* Pca2_1 ZrO$_{2}$ (101) slab in vacuum (8 cation layers), polar c axis, OH⁻ groups added to the positive face and H⁺ ions to the negative face, 2 of each per 37 Å² surface cell: r2SCAN on r2SCAN+rVV10 geometries (remark: not checked against measurements) energy of the parent bulk crystal relative to the bulk monoclinic (P21/c) phase 50.0 meV per cation